Computed values

freestanding (010)-oriented ZrO2 thin film 5 cation layers thick, cut from the ferroelectric orthorhombic Pca2_1 phase, polar axis c, bare
functional: r2SCAN+rVV10
remark: not checked against measurements; it may have no barrier to the lower form; only metastable
cation layer 4–5 spacing (numbering from the higher-E_vac side): 2.283 angstrom